DFT results

We ran DFT (r2SCAN) on Ba2Se2S (Cmc21, no. 36) and found that its average distance from S to the nearest atom is 2.314 Å.

We ran hybrid DFT (HSE06) on Ba4Se3SI4 (C2, no. 5) and found that its average distance from S to the nearest atom is 2.243 Å and its average distance from Se to the nearest atom is 2.329 Å.